Simulation summary

Within HSE06, Al1 Co1 Fe1 (I4mm) (lattice parameters set to FeCoGa values) is found to have a density of states within about 0.2 eV of the Fermi level of 0.365 states/eV per atom, a spin polarisation near the Fermi level of -41.57 % and a largest spin moment on one atom of 2.998 μB.
Cd2 Ge3 (C2/m) was studied in HSE12s, where its volume equals 21.1 Å³ per atom.
Cd4 S1 Se3 (Pmm2) was studied in r²SCAN, where its energy of formation equals -0.78 eV per atom.
Within r²SCAN, Sc2 Se2 Te1 (Immm) (biaxially strained by +1% in the (001) plane) is found to have a mean electron mass of 0.61 electron masses.
Al1 Rh1 Ru1 (Cmcm) was studied in r2SCAN+rVV10, where its density of states within about 0.2 eV of the Fermi level equals 0.946 states/eV per atom.
Al15 La3 O37 Zr5 (Cc) was studied in HSE06, where its density equals 4.671 g/cm³, its mean distance to the nearest neighbour equals 1.858 Å, its lattice constant a equals 23.09 Å, its lattice constant b equals 11.61 Å, its lattice constant c equals 10.00 Å and its β of the conventional cell equals 97.27 °.
Hf3 Rh4 Si4 Ti1 (Cc) was studied in r²SCAN, where its density equals 10.00 g/cm³, its mean distance to the nearest neighbour equals 2.514 Å, its lattice constant a equals 7.757 Å, its lattice constant b equals 12.87 Å, its lattice constant c equals 8.321 Å and its β of the conventional cell equals 117.7 °.
Measurements on unstrained La2Zr2O7 (pyrochlore, Fd-3m) find a = 10.774 Å (powder XRD) and a density of 6 g/cm³ (theoretical density from XRD lattice parameter, X-ray diffraction). Within HSE06, pyrochlore-type La₂Zr₂O₇ (biaxially strained by +2.4% in the (111) plane) is found to have a lattice constant a of 10.90 Å, a density of 5.881 g/cm³, a mean distance to the nearest neighbour of 2.169 Å, a shortest distance from La to its first shell of neighbours of 2.324 Å, a longest distance from La to its first shell of neighbours of 2.709 Å and a strain normal to the (111) plane of -1.679 %.